Computed values

the transition state of the gas-phase protolysis VOCl3 + (CH3)3CNH2 → VO((CH3)3CNH)Cl2 + HCl, singlet path by ωB97X-D3(BJ) → V-Cl distance (breaking bond) 3.00 Å, V-Cl Mayer bond order (breaking bond) 0.32, H-N distance (breaking bond) 1.34 Å, H-N Mayer bond order (breaking bond) 0.32, V-N distance (forming bond) 1.91 Å, V-N Mayer bond order (forming bond) 0.88